Cu3Mo2O10 (space group P21/c)
functional: r²SCAN
bandgap pressure coefficient α_P: 0.2 meV/GPa
calculated V(dE_g/dV): -0.01 eV
calculated dE_g^dir/d ln V: 1.18 eV
slope of ln(magnetic moment) vs. ln(volume): -0.02
bulk modulus B: 31.7 GPa

huntite-type YCr3B4O12
functional: r2SCAN+U
bandgap pressure coefficient α_P: 21.7 meV/GPa
calculated V(dE_g/dV): -4.02 eV
calculated dE_g^dir/d ln V: -4.49 eV
slope of ln(magnetic moment) vs. ln(volume): 0.15
bulk modulus B: 185 GPa

C14H24FeKN8 (space group I4/m)
functional: r2SCAN+rVV10
bandgap pressure coefficient α_P: -13.7 meV/GPa
calculated V(dE_g/dV): 0.27 eV
calculated dE_g^dir/d ln V: 0.28 eV
bulk modulus B: 19.8 GPa

VRb2Br2Cl4 (space group I4/mmm)
functional: r2SCAN+U+rVV10
bandgap pressure coefficient α_P: -68.1 meV/GPa
calculated V(dE_g/dV): 1.24 eV
calculated dE_g^dir/d ln V: 1.24 eV
slope of ln(magnetic moment) vs. ln(volume): 0.07
bulk modulus B: 18.2 GPa

inverse spinel Al2NiO4 (space group Imma)
functional: r2SCAN+U
bandgap pressure coefficient α_P: -3.2 meV/GPa
calculated V(dE_g/dV): 0.67 eV
calculated dE_g^dir/d ln V: 0.71 eV
slope of ln(magnetic moment) vs. ln(volume): 0.06
bulk modulus B: 207 GPa

CrGeIrO6 (space group P4_2nm)
functional: r2SCAN+U
bandgap pressure coefficient α_P: -12.3 meV/GPa
calculated V(dE_g/dV): 3.05 eV
calculated dE_g^dir/d ln V: 2.87 eV
slope of ln(magnetic moment) vs. ln(volume): 0.69
bulk modulus B: 248 GPa

BaCuScS3 (space group Cmcm)
functional: r²SCAN
bandgap pressure coefficient α_P: -12.4 meV/GPa
calculated V(dE_g/dV): 0.80 eV
calculated dE_g^dir/d ln V: 0.07 eV
bulk modulus B: 64.7 GPa

Ag2SiTe3 (space group Cmc2_1)
functional: r2SCAN+rVV10
bandgap pressure coefficient α_P: 65.2 meV/GPa
calculated V(dE_g/dV): -3.11 eV
calculated dE_g^dir/d ln V: -3.02 eV
bulk modulus B: 47.6 GPa